{"compound": "amorphous 2:2:1 indium-gallium-zinc oxide", "system": "In atom (bonded to 6 O; 2.70 Å from the defect) at interstitial H (charge +1; as a hydroxyl; nearest metals Zn at 2.3 Å, Zn at 2.5 Å, In at 2.7 Å, Ga at 2.9 Å and Ga at 3.0 Å)", "method": "r2SCAN", "remark": "not checked against measurements; a learned potential made the glass; includes a lasting rearrangement of the glass; without the cell's charged background, about 0.2 eV higher per unit of positive charge; with the core hole its sign may differ", "initial-state ΔBE(In 1s) vs. the In mean in the defect-free film [eV]": -0.57, "initial-state In 1s core-level binding energy shift relative to the same atom in the defect-free structure [eV]": -0.02}
{"compound": "pristine Ru(0001)", "system": "surface Ru atom (bonded to H and 9 Ru, and to C of the adsorbate; level with the adsorbate-free surface's top heavy atom; one of 2 alike) beside intact adsorbed C2H4, coverage 0.99 per nm²", "method": "r²SCAN+rVV10", "r(Ru-H) [Å]": 1.97, "shortest Ru–Ru bond length [Å]": 2.59, "upper end of the Ru–Ru bond-length range [Å]": 2.76, "substrate–adsorbate bond distance d(Ru–C) [Å]": 2.36}
{"compound": "the reaction HF* → F* + H* on Mo/Si-terminated tetragonal MoSi2(110)", "method": "harmonic transition-state theory on r²SCAN+rVV10//rev-vdW-DF2", "remark": "the same calculation in rev-vdW-DF2 missed its lab check on barriers", "log10 k_fwd (s⁻¹) at 200 °C": 8.7, "log10 k_fwd (s⁻¹) at 300 °C": 9.3, "log10 k_fwd (s⁻¹) at 400 °C": 9.7, "300 °C reverse rate constant per site at unit coverages, log10(k/s⁻¹)": 1.2, "log10 of the reaction probability per incident gas molecule at 300 °C": -1.4}
{"compound": "loss of one F atom from adsorbed SiF₃I to the surface, forming SiF₂I* and F*, on Si-terminated CoSi₂(111)", "method": "r²SCAN+rVV10//rev-vdW-DF2", "remark": "not checked against measurements", "ΔE of reaction with adsorbates at infinite separation [eV]": -0.66}